First-principles data

Crystal; Space group; Theory; G0W0 ionization potential [eV]; EA (G0W0, most stable surface) [eV]
GaInTl2F6(100) slab; Fm-3m; band alignment in G0W0 (on r2SCAN's bands); 6.32; 2.32